Simulation summary

Formula  Space group  System  Method  Remark  Result
TiZrBa2O6  P4/mmm  under 8 GPa pressure  PBEsol  doubtful  harmonic mean of the directional hole effective masses 1.129 mₑ
HgMgSe2  P3m1  -  WC  -  bulk elastic modulus 48 GPa
PbZrBa2O6  Fm-3m  +1.5% (111) biaxial strain  PBE0@PBE  -  computed minimum direct energy gap 4.475 eV
In3AlO6  R3  -  HSE06  -  computed bandgap 3.10 eV